compound; symmetry; system; functional; remark; result
PtPdTe3S; No. 156; 2D form, 2 layers; HSE06+D3(BJ); -; computed band gap 0.0 eV
CoIn; No. 191; (10-11) surface plane, 10.4 Å film; GGA-PBEsol; -; work function 4.2 eV
Zr3Ti5N8; R-3m; -; LDA; -; density of states within about 0.4 eV of the Fermi level 0.397 states/eV per atom
ScInAl2N4; R-3m; -; PET-MAD-S 1.6 (machine-learned potential); -; "shear modulus (Hill average) 151.8 GPa; Young's modulus (Hill average) 371.4 GPa; elastic constant C11 451.4 GPa; elastic constant C12 136.6 GPa; elastic constant C13 81.03 GPa; elastic constant C33 514.5 GPa"
Nb2C; No. 164; (11-20) surface plane, 7.8 Å film; GGA-PBEsol; -; work function 3.4 eV
Mo4WAl; No. 12; -; SevenNet-0 (machine-learned potential); -; volume 16 Å³ per atom
Cu2SnP2; No. 164; (10-11) surface plane, 11.8 Å film; MACE-MPA-0 (machine-learned potential); -; surface energy 0.4 J/m²
SrLa2Cu4Ag2; Amm2; -; r²SCAN; -; volume 23 Å³ per atom
Au4Ag4Sn; I4/mmm; neutral Au vacancy, 27-atom cell; HISS; -; density of states within about 0.4 eV of the Fermi level 0.225 states/eV per atom
Ca2AgIn5; I4/mmm; neutral In-on-Ag antisite, 32-atom cell; GGA-PBEsol; -; density of states within about 0.4 eV of the Fermi level 0.455 states/eV per atom
Hf3ZrIn3; P63/m; (0001) surface, 7.5 Å film; MACE-MPA-0 (machine-learned potential); -; surface energy 1.1 J/m²
Pt3In2; No. 194; -; HISS; doubtful; density of states within about 0.4 eV of the Fermi level 0.145 states/eV per atom
Fe8Ga; No. 139; -; GGA-PBEsol; -; "density of states within about 0.4 eV of the Fermi level 1.001 states/eV per atom; spin polarisation near the Fermi level 17.17 %; largest spin moment on one atom 2.172 μB"
CaPtAuAl2; No. 129; (100) surface plane, 4.3 Å film; HISS+SOC; doubtful: it includes the strain energy of another functional's geometry; surface energy 1.1 J/m²
La6Sn2Te3S; P-1; Hf substituting for La (next to 2 S, 1 Sn and 3 Te), 1 in 18; BEEF-vdW; -; density of states within about 0.4 eV of the Fermi level 0.519 states/eV per atom
Ag2HgSnS2Se2; C2; -; LDA; doubtful: it includes the strain energy of another functional's geometry; formation energy -0.2 eV per atom
Ca2Rh3Al; R-3m; Zn substituting for Al, 1 in 4; GGA-PBEsol; -; substitution energy 0.9 eV
SrMg3SnN4; No. 8; V_N^{0} (site 3 of 4), 27-atom cell; HSE; -; "computed widest gap near the Fermi level 1.416 eV; computed gap between filled and empty levels 0.000 eV"
SrCu3; No. 12; La_Sr (20-fold site), 1 in 9; HSE; -; density of states within about 0.4 eV of the Fermi level 0.374 states/eV per atom
Pt4NiCu11; No. 69; Au_Cu (site 5 of 5), 1 in 22; r²SCAN; -; substitution energy 0.3 eV
Zr5TaZn4; P4/mmm; -; r²SCAN; -; density of states within about 0.2 eV of the Fermi level 0.649 states/eV per atom
Mg5Cu; No. 189; -; LDA; -; density of states within about 0.2 eV of the Fermi level 0.256 states/eV per atom
Ru3Co2Ni2; No. 8; -; GGA-PBEsol; -; "density of states within about 0.2 eV of the Fermi level 1.346 states/eV per atom; spin polarisation near the Fermi level -8.25 %; shear modulus (Hill average) 144.7 GPa; Young's modulus (Hill average) 368.9 GPa; largest spin moment on one atom 0.954 μB; Poisson's ratio (Hill average) 0.275"
Ca3MgAg2; No. 123; -; GGA-PBEsol; -; "density of states within about 0.2 eV of the Fermi level 0.815 states/eV per atom; shear modulus (Hill average) 16.51 GPa; Young's modulus (Hill average) 42.62 GPa; elastic constant C11 56.55 GPa; elastic constant C12 22.93 GPa; elastic constant C13 26.83 GPa"
CdCl2; No. 166; 2D form, 1 layer; vdW-DF-cx; -; ionization potential 8.0 eV
In5AlSb6; No. 115; Sb_In^{0} (site 2 of 3), 24-atom cell; GGA-PBEsol; -; computed gap between filled and empty levels 0.000 eV
CaCu3Sn4O12; No. 204; V_Cu^{0}, 40-atom cell; r²SCAN+D3(BJ)-ATM; -; "computed widest gap near the Fermi level 1.323 eV; computed gap between filled and empty levels 0.123 eV"
Cs2PdAuO4; Amm2; (010) surface, 10.4 Å film; SevenNet-l3i5 (machine-learned potential); -; surface energy 0.2 J/m²
RhPt5; No. 123; (110) surface plane, 5.8 Å film; r²SCAN+SOC; -; density of states within about 0.2 eV of the Fermi level 1.532 states/eV per atom
LaO2; No. 2; Cl_O (site 3 of 3), 1 in 18; BEEF-vdW; -; density of states within about 0.4 eV of the Fermi level 0.638 states/eV per atom
Ta2Rh2GaAl; Amm2; -; SevenNet-l3i5 (machine-learned potential); -; volume 16 Å³ per atom
beta-Ga2Se3; -; In_Ga (site 2 of 2), 1 in 12; PET-OMat-S+D3(BJ) (machine-learned potential); -; substitution energy 0.2 eV